Calculated properties

Formula; Symmetry; Case; Functional; Remark; Formation energy per atom [eV/atom]; measured
monoclinic Nb6C5; -; -; PBEsol; -; -0.7; -
HfSnTe4; P2/m; -; PBE+D3(BJ); -; -0.4; -
monoclinic YScN2; C2/m; -; PBEsol; -; -1.9; -
monoclinic HfZrSe2Te2; C2/m; two-dimensional structure, 1 layer; PBE; doubtful: it includes the strain energy of another functional's geometry; -1.1; -
monoclinic WSSe; Cm; -; TPSS; doubtful: it includes the strain energy of another functional's geometry; -0.7; -
monoclinic GeSiO4; C2; -; PBEsol; -; -2.3; -
BaSrF2ClI; Pm; -; SevenNet-l3i5+D3(BJ) (machine-learned potential); -; -3.2; -
orthorhombic Ga2AlAs3; Imm2; -; r2SCAN+D3(BJ); doubtful: it includes the strain energy of another functional's geometry; -0.5; -
trigonal Sn3CSi20; P3m1; -; r²SCAN; doubtful: it includes the strain energy of another functional's geometry; 0.1; -
Pb2SSe; P3m1; -; PET-MAD-S 1.6 (machine-learned potential); -; -0.6; -
tetragonal PtNi3Al4; P4/mmm; -; LDA; doubtful: it includes the strain energy of another functional's geometry; -0.8; -
rhombohedral Ga2TeSe; R3m; -; PBEsol+D3; doubtful: it includes the strain energy of another functional's geometry; -0.4; -
orthorhombic V3MoO8; Immm; -; LAK; doubtful: it includes the strain energy of another functional's geometry; -2.6; -
rhombohedral perovskite GaLaO3; -; -; PBEsol; -; -2.8; -
delafossite PdCoO2; R-3m; -; PBE; -; -0.8; -
orthorhombic Rb2Se3; Cmc2_1; -; rSCAN; doubtful: it includes the strain energy of another functional's geometry; -0.9; -
HgZn3Te2Se2; Cm; -; r²SCAN; -; -0.5; -
rhombohedral Pb5S3Se2; R-3m; -; MACE-MPA-0 (machine-learned potential); -; -0.6; -
NbW3SeS3Te4; Pm; -; PET-OMat-S (machine-learned potential); doubtful: it includes the strain energy of another functional's geometry; -0.4; -
trigonal ZrSeTe; P3m1; two-dimensional structure, 1 layer; LDA; -; -1.1; -
monoclinic Cd6SeSTe4; Cm; -; LAK; doubtful: it includes the strain energy of another functional's geometry; -0.7; -
rutile HfO2; P42/mnm; -; PW91; doubtful: it includes the strain energy of another functional's geometry; -3.5; HfO2 (phase not stated): formation enthalpy -1114 kJ/mol (298 K)
cubic CrSi; P2_13; -; r²SCAN; doubtful: it includes the strain energy of another functional's geometry; -0.1; formation enthalpy -15 kcal/mol (298 K)
trigonal NbSi3C4; P3m1; -; MACE-MPA-0 (machine-learned potential); -; -0.1; -